Computed values

With r2SCAN meta-GGA, we obtain for a-Co82B12Si6 (remark: a learned potential made the glass) a harmonic specific heat at 500 K of 0.463 kJ/(kg K) and a harmonic specific heat at 600 K of 0.470 kJ/(kg K). Calculations on a-Co78Hf14Nb8 with r2SCAN meta-GGA (remark: a learned potential made the glass) yield a density d of 10.2 g/cm^3. With r2SCAN meta-GGA, we obtain for a-Co62B26Si12 (remark: a learned potential made the glass) a harmonic specific heat at 500 K of 0.541 kJ/(kg K) and a harmonic specific heat at 600 K of 0.553 kJ/(kg K). Calculations on amorphous In37Sn34Zn29 oxide with r2SCAN+rVV10 (remark: a learned potential made the glass) yield a mean Born effective charge (BEC) on indium atoms of 3.29 e, a mean Born effective charge (BEC) on oxygen atoms of -2.10 e, a mean Born effective charge (BEC) on tin atoms of 3.99 e and a mean Born effective charge (BEC) on zinc atoms of 2.19 e.